Calculated properties

Compound  Case  Functional  Remark  Result
bare Ni(111)  surface Ni atom (bonded to H and 9 Ni; level with the adsorbate-free surface's top heavy atom; one of 4 alike) beside the adsorbed product of the step H2 → H* + H* (H2 dissociates at a bond to H), coverage 1.20 per nm²  RPBE ΔSCF on r2SCAN+rVV10 geometries  the product may have lower forms; about the mean of a spin-split line  XPS chemical shift of Ni 2p3/2 from the substrate component -0.21 eV
clean NiSi(010) slab (Miller indices referred to the Pnma cell with b shortest)  surface Ni atom (bonded to 5 Si, and to B of the adsorbate; 0.1 Å below the adsorbate-free surface's top heavy atom) beside intact adsorbed BH3, coverage = 0.89/nm2  r2SCAN ΔSCF on r2SCAN+rVV10 geometries  its lab check passed, but had no case like this; the thin slab distorts; the surface is metastable, as it has a lower form  XPS chemical shift of Ni 2p3/2 from the substrate component -0.62 eV; initial-state term of ΔEB(Ni 2p3/2) relative to the substrate line -0.59 eV; final-state (screening) contribution to the Ni 2p3/2 binding energy shift from the substrate line -0.03 eV